low-density amorphous InGaZnO4 (4.75 g/cm³), O atom (bonded to 2 Ga and 1 Zn at 1.83 to 1.99 Å) (the higher in coupling of 2 such), melt-quench model no. 4, without defects
functional: r²SCAN with semicore states
remark: such values missed their lab check; a learned potential made the glass
quadrupole coupling C_Q of ¹⁷O: 5.17 MHz